First-principles data

MnFe6Co2 (C2/m) was studied in r2SCAN meta-GGA, where its E_form equals -0.05 eV/atom.

Within r²SCAN+rVV10, Pb4AsP3 (No. 147) is found to have an E_form of -0.07 eV/atom.